near-interface V_S, amorphous HfO2 on 1L WS2, interface 1, 1.5 Å into the single-layer WS2, bonded to 3 W by HSE06+D3(BJ) (remark: one site in one model; shallow levels aren't counted) => stable charge with the Fermi level at the VBM of monolayer WS2 0.00 e, stable charge with the Fermi level at the CBM of monolayer WS2 -1 e